* Ga₃P₂Sb (I4̄m2): GGA-PBEsol bulk modulus K 71 GPa
* ruthenium aluminum nitride RuAlN₂ (P4̄m2): r²SCAN net magnetization 0.16 Bohr magnetons per atom
* zincblende CuBr: GGA-PBEsol bulk modulus K 54 GPa; vs experimental value: bulk modulus 39 GPa (zincblende)
* intermetallic TaMo₂ (I4/mmm): GGA-PBEsol atomic volume 16.0 Å³ per atom
* sodium lithium sulfide NaLi₅S₃ (Imm2): GGA-PBEsol longitudinal sound speed in the polycrystalline material 6.392 km/s, transverse sound velocity vt of the polycrystalline aggregate 3.733 km/s, Debye temperature from elastic constants 484.0 K
* intermetallic TiMo (P2₁/m): RPBE D(E) averaged from about 0.2 eV below to about 0.2 eV above EF 1.133 states/eV per atom, average Fermi velocity 3.281 10⁵ m/s
* Sc3AgN (Pm-3m): revPBE D(E) averaged from about 0.2 eV below to about 0.2 eV above EF 1.446 states/eV per atom
* NaMgAs (P4/nmm), -1% biaxial strain in the (001) plane: DFT-LDA calculated minimum direct band gap 1.105 eV